Relaxed structures from a DFT study of CH3CH2CH2N(CH3)CH3 adsorbed on Al/Cu-terminated θ-CuAl2(101)

They can include metastable forms and reference structures, such as a clean host or a free molecule. Learned potentials proposed many of the starting structures, and made any amorphous part.

A slab (Al48C5Cu24H13N), relaxed in rev-vdW-DF2 with the first 30 atoms held:
91
Lattice="12.0884 0 0 -3.0221 11.6434 0 0 0 25" pbc="T T F"
Al 3.979 2.763 6
Al 10.023 2.763 6
Al 0.957 6.644 6
Al 7.001 6.644 6
Al -2.065 10.525 6
Al 3.979 10.525 6
Cu 0 1.254 6.348
Cu 6.044 1.254 6.348
Cu 3.022 5.135 6.348
Cu 9.066 5.135 6.348
Cu 0 9.016 6.348
Cu 6.044 9.016 6.348
Al 0.957 3.626 6.696
Al 7.001 3.626 6.696
Al 3.979 7.507 6.696
Al 10.023 7.507 6.696
Al 0.957 11.388 6.696
Al 7.001 11.388 6.696
Al 2.065 1.235 7.896
Al 8.11 1.235 7.896
Al -0.957 5.116 7.896
Al 5.088 5.116 7.896
Al 2.065 8.997 7.896
Al 8.11 8.997 7.896
Cu 3.022 3.607 8.244
Cu 9.066 3.607 8.244
Cu 0 7.488 8.244
Cu 6.044 7.488 8.244
Cu 3.022 11.369 8.244
Cu 9.066 11.369 8.244
Al 5.061 2.073 8.578
Al 11.114 2.082 8.586
Al 2.053 5.957 8.604
Al 8.081 5.962 8.595
Al -0.972 9.844 8.587
Al 5.076 9.851 8.587
Al 7.017 3.553 9.72
Al 3.984 7.471 9.736
Al 0.964 3.562 9.759
Al 10.032 7.444 9.755
Al 0.969 11.326 9.757
Al 7.019 11.328 9.758
Cu 9.057 2.032 10.143
Cu -0.017 5.923 10.147
Cu 3.005 9.81 10.127
Cu 9.059 9.801 10.143
Cu 3.003 2.04 10.152
Cu 6.004 5.949 10.194
Al 0.965 0.482 10.5
Al 7.022 0.475 10.5
Al 3.975 4.369 10.514
Al 10.046 4.358 10.501
Al 0.961 8.268 10.49
Al 7.013 8.269 10.504
Al 5.057 1.97 11.609
Al 2.008 5.897 11.641
Al 8.089 5.87 11.597
Al 11.077 1.984 11.652
Al 5.029 9.742 11.655
Al -1 9.755 11.653
Cu 3.047 0.417 12.035
Cu 9.084 0.41 12.036
Cu 0.023 4.303 12.039
Cu 6.092 4.274 11.953
Cu 3.041 8.196 11.989
Cu 9.092 8.183 12.034
Al 1.62 2.474 12.332
Al 7.712 2.497 12.324
Al -1.358 6.391 12.342
Al 1.675 10.274 12.339
Al 7.717 10.279 12.331
Al 4.61 6.363 12.418
H 3.689 3.967 13.97
H 6.971 6.755 14.332
H 5.941 8.216 14.332
H 6.031 4.625 14.619
N 4.89 6.383 14.557
C 6.09 7.227 14.79
H 3.612 8.048 14.812
H 5.272 2.277 14.973
C 3.997 4.045 15.03
H 2.806 6.475 14.988
C 5.148 5.032 15.145
C 3.726 7.03 15.21
H 3.592 1.947 15.442
C 4.415 2.668 15.544
H 3.115 4.396 15.589
H 6.263 7.349 15.873
H 5.427 5.174 16.208
H 3.886 7.07 16.302
H 4.705 2.71 16.605

A slab (Al48C5Cu24H13N), relaxed in rev-vdW-DF2 with the first 30 atoms held:
91
Lattice="12.0884 0 0 -3.0221 11.6434 0 0 0 25" pbc="T T F"
Al 3.979 2.763 6
Al 10.023 2.763 6
Al 0.957 6.644 6
Al 7.001 6.644 6
Al -2.065 10.525 6
Al 3.979 10.525 6
Cu 0 1.254 6.348
Cu 6.044 1.254 6.348
Cu 3.022 5.135 6.348
Cu 9.066 5.135 6.348
Cu 0 9.016 6.348
Cu 6.044 9.016 6.348
Al 0.957 3.626 6.696
Al 7.001 3.626 6.696
Al 3.979 7.507 6.696
Al 10.023 7.507 6.696
Al 0.957 11.388 6.696
Al 7.001 11.388 6.696
Al 2.065 1.235 7.896
Al 8.11 1.235 7.896
Al -0.957 5.116 7.896
Al 5.088 5.116 7.896
Al 2.065 8.997 7.896
Al 8.11 8.997 7.896
Cu 3.022 3.607 8.244
Cu 9.066 3.607 8.244
Cu 0 7.488 8.244
Cu 6.044 7.488 8.244
Cu 3.022 11.369 8.244
Cu 9.066 11.369 8.244
Al 5.073 2.074 8.602
Al 11.108 2.083 8.593
Al 2.051 5.964 8.589
Al 8.095 5.97 8.585
Al -0.973 9.845 8.586
Al 5.063 9.837 8.582
Al 7.002 3.587 9.735
Al 7.018 11.316 9.723
Al 0.968 3.565 9.759
Al 3.991 7.447 9.76
Al 10.039 7.448 9.754
Al 0.967 11.325 9.758
Cu 3.009 2.044 10.149
Cu -0.008 5.919 10.143
Cu 6.023 5.929 10.131
Cu 3.007 9.801 10.148
Cu 9.058 9.796 10.145
Cu 9.034 2.064 10.185
Al 0.988 0.475 10.502
Al 6.994 0.5 10.524
Al 3.985 4.384 10.493
Al 10.038 4.385 10.505
Al 0.967 8.244 10.502
Al 7.007 8.252 10.5
Al 5.059 2.027 11.639
Al 11.117 1.988 11.589
Al 8.059 5.873 11.619
Al 5.041 9.739 11.641
Al 2.019 5.87 11.657
Al -1.003 9.75 11.651
Cu 3.06 0.428 12.038
Cu 9.098 0.392 11.954
Cu 0.019 4.302 12.042
Cu 6.066 4.314 12
Cu 3.047 8.176 12.038
Cu 9.083 8.176 12.032
Al 1.671 2.516 12.343
Al -1.341 6.41 12.326
Al 4.692 6.385 12.347
Al 1.638 10.244 12.326
Al 7.704 10.261 12.327
Al 7.739 2.572 12.418
H 6.476 0.522 14.08
H 9.301 4.434 14.365
H 10.191 2.271 14.577
N 8.118 2.682 14.566
H 7.55 4.726 14.596
H 9.158 0.825 14.668
H 6.057 2.913 14.869
C 8.4 4.1 14.901
C 9.268 1.861 15.011
C 6.486 0.812 15.148
H 4.33 1.128 15.236
C 6.864 2.28 15.279
H 7.238 0.171 15.636
H 1.821 11.138 15.695
C 5.111 0.558 15.763
H 8.565 4.202 15.988
H 9.344 1.885 16.113
H 6.985 2.546 16.348
H 5.091 0.847 16.826

A slab (Al48C5Cu24H13N), relaxed in rev-vdW-DF2 with the first 30 atoms held:
91
Lattice="12.0884 0 0 -3.0221 11.6434 0 0 0 25" pbc="T T F"
Al 3.979 2.763 6
Al 10.023 2.763 6
Al 0.957 6.644 6
Al 7.001 6.644 6
Al -2.065 10.525 6
Al 3.979 10.525 6
Cu 0 1.254 6.348
Cu 6.044 1.254 6.348
Cu 3.022 5.135 6.348
Cu 9.066 5.135 6.348
Cu 0 9.016 6.348
Cu 6.044 9.016 6.348
Al 0.957 3.626 6.696
Al 7.001 3.626 6.696
Al 3.979 7.507 6.696
Al 10.023 7.507 6.696
Al 0.957 11.388 6.696
Al 7.001 11.388 6.696
Al 2.065 1.235 7.896
Al 8.11 1.235 7.896
Al -0.957 5.116 7.896
Al 5.088 5.116 7.896
Al 2.065 8.997 7.896
Al 8.11 8.997 7.896
Cu 3.022 3.607 8.244
Cu 9.066 3.607 8.244
Cu 0 7.488 8.244
Cu 6.044 7.488 8.244
Cu 3.022 11.369 8.244
Cu 9.066 11.369 8.244
Al 5.065 2.075 8.579
Al 11.113 2.082 8.586
Al 2.053 5.959 8.597
Al 8.08 5.96 8.595
Al -0.969 9.847 8.587
Al 5.076 9.852 8.587
Al 7.018 3.552 9.728
Al 10.031 7.444 9.748
Al 3.984 7.469 9.736
Al 0.966 3.56 9.759
Al 0.974 11.325 9.761
Al 7.017 11.327 9.758
Cu 9.056 2.032 10.145
Cu -0.021 5.921 10.14
Cu 3.011 9.808 10.132
Cu 9.061 9.803 10.139
Cu 3.006 2.038 10.151
Cu 6.005 5.947 10.195
Al 0.969 0.481 10.5
Al 7.022 0.473 10.504
Al 3.982 4.364 10.514
Al 10.044 4.357 10.502
Al 0.963 8.271 10.487
Al 7.014 8.271 10.502
Al 5.056 1.971 11.62
Al 2.003 5.899 11.604
Al 8.09 5.874 11.599
Al 11.078 1.982 11.652
Al 5.033 9.734 11.673
Al -0.997 9.756 11.653
Cu 3.053 0.415 12.038
Cu 9.084 0.409 12.037
Cu 0.026 4.3 12.036
Cu 6.095 4.279 11.963
Cu 3.048 8.188 11.995
Cu 9.099 8.187 12.023
Al 1.621 2.467 12.334
Al 7.708 2.495 12.333
Al -1.35 6.394 12.332
Al 1.679 10.269 12.343
Al 7.72 10.283 12.329
Al 4.578 6.328 12.453
H 6.73 7.562 13.952
H 4.539 3.883 14.357
H 2.907 4.617 14.392
N 4.514 5.991 14.592
H 6.444 5.183 14.692
C 3.914 4.654 14.831
H 2.628 6.909 14.858
C 6.649 7.304 15.026
H 4.002 8.023 14.979
H 8.618 6.373 15.143
C 5.886 5.999 15.186
C 3.654 7.015 15.233
H 6.112 8.137 15.507
H 8.616 8.113 15.479
C 8.049 7.184 15.625
H 3.846 4.46 15.916
H 5.791 5.737 16.258
H 3.665 6.877 16.329
H 8.002 6.973 16.705

A slab (Al48C5Cu24H13N), relaxed in rev-vdW-DF2 with the first 30 atoms held:
91
Lattice="12.0884 0 0 -3.0221 11.6434 0 0 0 25" pbc="T T F"
Al 3.979 2.763 6
Al 10.023 2.763 6
Al 0.957 6.644 6
Al 7.001 6.644 6
Al -2.065 10.525 6
Al 3.979 10.525 6
Cu 0 1.254 6.348
Cu 6.044 1.254 6.348
Cu 3.022 5.135 6.348
Cu 9.066 5.135 6.348
Cu 0 9.016 6.348
Cu 6.044 9.016 6.348
Al 0.957 3.626 6.696
Al 7.001 3.626 6.696
Al 3.979 7.507 6.696
Al 10.023 7.507 6.696
Al 0.957 11.388 6.696
Al 7.001 11.388 6.696
Al 2.065 1.235 7.896
Al 8.11 1.235 7.896
Al -0.957 5.116 7.896
Al 5.088 5.116 7.896
Al 2.065 8.997 7.896
Al 8.11 8.997 7.896
Cu 3.022 3.607 8.244
Cu 9.066 3.607 8.244
Cu 0 7.488 8.244
Cu 6.044 7.488 8.244
Cu 3.022 11.369 8.244
Cu 9.066 11.369 8.244
Al 5.064 2.073 8.58
Al 11.115 2.082 8.588
Al 2.051 5.959 8.596
Al 8.08 5.961 8.594
Al -0.972 9.846 8.588
Al 5.077 9.853 8.587
Al 7.017 3.552 9.723
Al 3.984 7.471 9.734
Al 0.967 3.56 9.76
Al 10.029 7.447 9.755
Al 0.97 11.327 9.758
Al 7.019 11.327 9.76
Cu 3.007 2.036 10.148
Cu 9.058 2.032 10.144
Cu -0.023 5.924 10.144
Cu 3.007 9.812 10.127
Cu 9.059 9.803 10.144
Cu 6.003 5.948 10.194
Al 0.968 0.485 10.508
Al 7.017 0.48 10.502
Al 3.983 4.358 10.516
Al 10.045 4.356 10.499
Al 0.958 8.274 10.49
Al 7.011 8.268 10.505
Al 5.049 1.97 11.636
Al 2.016 5.898 11.592
Al 8.086 5.867 11.595
Al 11.086 1.988 11.653
Al 5.03 9.743 11.658
Al -1.002 9.757 11.658
Cu 3.048 0.417 12.04
Cu 9.087 0.412 12.036
Cu 0.027 4.304 12.033
Cu 6.087 4.273 11.956
Cu 3.044 8.196 11.989
Cu 9.09 8.183 12.035
Al 1.651 2.497 12.343
Al 7.713 2.5 12.325
Al -1.366 6.384 12.339
Al 1.679 10.277 12.339
Al 7.713 10.275 12.336
Al 4.591 6.347 12.427
H 2.214 5.711 14.329
H 6.921 6.707 14.287
H 5.896 8.166 14.421
H 5.978 4.543 14.648
N 4.847 6.326 14.573
H 3.507 7.931 14.693
C 6.06 7.15 14.809
H 4.228 4.311 14.868
H 1.063 7.844 14.942
C 5.075 4.964 15.112
C 2.41 6.176 15.313
C 3.692 6.995 15.251
C 1.225 7.058 15.698
H 0.302 6.465 15.77
H 6.277 7.202 15.89
H 2.513 5.346 16.031
H 5.209 5.008 16.207
H 4.014 7.272 16.274
H 1.389 7.552 16.668

A slab (Al48C5Cu24H13N), relaxed in rev-vdW-DF2 with the first 30 atoms held:
91
Lattice="12.0884 0 0 -3.0221 11.6434 0 0 0 25" pbc="T T F"
Al 3.979 2.763 6
Al 10.023 2.763 6
Al 0.957 6.644 6
Al 7.001 6.644 6
Al -2.065 10.525 6
Al 3.979 10.525 6
Cu 0 1.254 6.348
Cu 6.044 1.254 6.348
Cu 3.022 5.135 6.348
Cu 9.066 5.135 6.348
Cu 0 9.016 6.348
Cu 6.044 9.016 6.348
Al 0.957 3.626 6.696
Al 7.001 3.626 6.696
Al 3.979 7.507 6.696
Al 10.023 7.507 6.696
Al 0.957 11.388 6.696
Al 7.001 11.388 6.696
Al 2.065 1.235 7.896
Al 8.11 1.235 7.896
Al -0.957 5.116 7.896
Al 5.088 5.116 7.896
Al 2.065 8.997 7.896
Al 8.11 8.997 7.896
Cu 3.022 3.607 8.244
Cu 9.066 3.607 8.244
Cu 0 7.488 8.244
Cu 6.044 7.488 8.244
Cu 3.022 11.369 8.244
Cu 9.066 11.369 8.244
Al 5.062 2.074 8.58
Al 11.116 2.083 8.586
Al 2.05 5.957 8.599
Al 8.083 5.963 8.595
Al -0.971 9.845 8.588
Al 5.074 9.852 8.585
Al 7.019 3.55 9.72
Al 3.98 7.47 9.731
Al 0.967 3.562 9.761
Al 10.032 7.446 9.758
Al 0.969 11.328 9.759
Al 7.018 11.328 9.752
Cu 3.006 2.038 10.149
Cu 9.059 2.032 10.144
Cu -0.018 5.924 10.147
Cu 3.001 9.809 10.131
Cu 9.06 9.801 10.142
Cu 6.009 5.945 10.189
Al 0.967 0.484 10.505
Al 7.012 0.484 10.5
Al 3.974 4.372 10.521
Al 10.046 4.358 10.504
Al 0.96 8.268 10.49
Al 7.017 8.265 10.504
Al 5.044 1.97 11.637
Al 2.024 5.906 11.622
Al 8.088 5.872 11.601
Al 5.037 9.747 11.62
Al 11.083 1.988 11.652
Al -1.004 9.753 11.658
Cu 6.085 4.264 11.946
Cu 3.045 0.415 12.039
Cu 9.086 0.409 12.031
Cu 0.032 4.308 12.038
Cu 3.043 8.193 11.998
Cu 9.087 8.183 12.04
Al 1.64 2.488 12.339
Al 7.707 2.49 12.327
Al -1.355 6.395 12.343
Al 1.667 10.266 12.342
Al 7.726 10.288 12.326
Al 4.663 6.406 12.419
H 5.834 8.636 14.155
H 4.012 4.213 14.37
H 6.328 4.724 14.595
H 2.784 5.491 14.627
N 4.795 6.176 14.578
H 6.91 6.402 14.708
H 3.476 7.794 14.774
C 3.785 5.14 14.916
C 6.125 5.71 15.037
H 4.038 10.19 14.977
C 5.456 8.551 15.192
C 4.408 7.451 15.26
C 4.872 9.892 15.632
H 5.632 10.684 15.585
H 6.328 8.299 15.817
H 3.801 4.94 16.002
H 6.137 5.63 16.139
H 4.17 7.215 16.316
H 4.492 9.842 16.664
